Computed values

Task: estimate the HSE06 on r2SCAN geometries result for an O atom (bonded to 2 In and 1 Ga; to 1 In and 2 Ga without the defect; 3.20 Å from the defect) at an O vacancy (charge 0; the missing O was bonded to 1 In, 1 Ga and 2 Zn; nearest metals Zn at 1.5 Å, Ga at 2.0 Å, Zn at 2.3 Å, In at 2.9 Å and Ga at 3.3 Å) in amorphous InGaZnO4 (remark: such values missed their lab check; a learned potential made the glass).
Answer: ¹⁷O quadrupole coupling constant (C_Q) 5.56 MHz